First-principles data

We ran r2SCAN on r2SCAN+rVV10 geometries on intact adsorbed HfF4 on α-cristobalite SiO2(101) with 4.9 single silanols per nm² (coverage 0.61 per nm²) and found that its shift of the vacuum level by the adsorbate (relative to the adsorbate-free surface) is 0.58 eV.